Simulation summary

Al solute at the fcc Rh Σ3 (112)[1-10] STGB, substituting for Rh, 5.65 solute atoms per nm² | r²SCAN | nearest-neighbour Al–Rh spacing (minimum): 2.50 Å | nearest-neighbour Al–Al spacing (minimum): 2.69 Å | Bader charge on the aluminum solute: 2.15 e | expansion normal to the boundary relative to the clean boundary: -0.08 Å